First-principles data

formula	symmetry	system	method	remark	result
half-Heusler DyPtSb	-	(3 1 1) facet, a half layer of Pt termination above Dy, from the bulk band edges	HSE06	4f levels left out	CBM depth below vacuum 2.17 eV
monoclinic LaP7	P21/c, no. 14	(0 0 1) facet, P termination above P, P and P, from the bulk band edges	r²SCAN	-	VBM depth below vacuum 5.64 eV
K2GeAs2	Ibam	Ge on As's site, in the growth that favours it most	r2SCAN+rVV10 with HSE06 band edges	-	defect formation energy at the valence band maximum (q = +1) 0.74 eV; defect formation energy at the valence band maximum (q = 0) 0.66 eV; defect formation energy at the valence band maximum (q = -1) 1.61 eV
orthorhombic ordered Mg0.5Zn0.5O	Pna21, no. 33	(1 1 0) facet, ZnO termination above ZnO, from the bulk band edges	r²SCAN	-	CBM depth below vacuum 4.07 eV